Simulation summary

formula & symmetry & theory & volume [Å3/atom] \\
\hline
TiCo$_{3}$Si$_{2}$ & No. 191 & DFT-PBE & 12 \\